[transition-state theory on r2SCAN+rVV10] hydrogenated amorphous silicon carbonitride (a-SiCN:H, 39 at.% H, Si36N22C28H54 cell), reaction Si-N + CH3OH → Si-OCH3 + H-N of one molecule with one Si-N bond, at one 1.76 Å bond picked as typical, with the attacked Si bonded to 4 N, and the leaving N to 1 H and 2 Si at angles of 112° and 113° to the bond (remark: not checked against measurements; the glass is a bond-switching model; the highest of 2 saddles; no tunnelling or back reaction): log10 of the attempt frequency in s⁻¹ at 25 °C, including the zero-point energy factor = 10.3, log10 rate coefficient (s⁻¹, molecule already at the bond, 400 °C) = -11.5, log10(r/s⁻¹) for the per-bond rate r at 400 °C and an equilibrium gas pressure of 1 bar = -15.0, log10 of the attempt frequency in s⁻¹ at 400 °C, including the zero-point energy factor = 10.6, log10 rate coefficient (s⁻¹, molecule already at the bond, 900 °C) = -2.0, log10(r/s⁻¹) for the per-bond rate r at 900 °C and an equilibrium gas pressure of 1 bar = -7.3